Calculated properties

| Crystal | System | Theory | Remark | Result |
|---|---|---|---|---|
| subsurface interstitial F in stepped Ir(211) | F coverage 9.6 atoms/nm² (7 per cell), most weakly bound atom at its most stable site 2.15–4.3 Å below the surface, the rest staying adsorbed | rev-vdW-DF2 | - | signed vertical distance of F above the clean slab's top atoms -3.53 Å; nearest-neighbor F–Ir distance 2.03 Å; distance between F and its nearest F neighbour in the adsorbed layer 5.14 Å; partial charge on F from Bader analysis -0.62 e |
| fluorine atom adsorbed on the Si termination of ZrSi2(021) | axes c < a < b, the most weakly bound atom of an adsorbed layer of 9.8 F atoms/nm² (6 per cell), with the others left on the surface, most stable site | rev-vdW-DF2 | - | signed vertical distance of F above the clean slab's top atoms 0.67 Å; nearest-neighbor F–Si distance 1.73 Å; distance between F and its nearest F neighbour in the adsorbed layer 2.88 Å; partial charge on F from Bader analysis -0.84 e |
| atomic F adsorbate on the Cu(110) slab | lowest-energy site at a coverage of 1.8 F/nm² | rev-vdW-DF2 | has an imaginary mode, so a lower structure may lie near | signed vertical distance of F above the clean slab's top atoms 1.58 Å; nearest-neighbor F–Cu distance 1.96 Å; partial charge on F from Bader analysis -0.69 e |